Calculated properties

Compound & Symmetry & Case & Functional & Remark & Formation energy E_f [eV] \\
\hline
Ti2Na2Sb2O & I4/mmm, no. 139 & neutral Na_Ti, 35 atoms per supercell, pure elements as reference & DFT-PBEsol & - & 1.69 \\
intermetallic PdAuAg6 & P4/mmm, no. 123 & neutral Ag_Au, 32 atoms per supercell, pure elements as reference & DFT-r2SCAN & - & 0.22 \\
In4P3As & Amm2, no. 38 & neutral In_P (site 2 of 2), 32 atoms per supercell, pure elements as reference & r2SCAN+rVV10 & doubtful: it includes the strain energy of another functional's geometry & 2.59 \\
2H-carborundum & P63mc, no. 186 & neutral V_C, in the carbon-rich limit, using a cell of 36 atoms & DFT-PBEsol & - & 4.60 \\